Mg9Si5 (space group P63/m), Ni substituting for Mg (11-fold site), 1 in 18 | r²SCAN | lattice parameter a: 7.148 angstrom | c: 12.02 angstrom | ⟨d⟩ from the doped site to its 11 NNs: 2.989 angstrom | change in cell volume per atom: -0.833 %
Ti3Sn (space group Pm-3m), point defect La_Ti, 1 of 24 replaced | r²SCAN | lattice parameter a: 4.191 angstrom | ⟨d⟩ from the doped site to its 12 NNs: 3.063 angstrom | change in cell volume per atom: 2.638 %